First-principles data

HoB2 (#191); r2SCAN meta-GGA; ħω_max 86 meV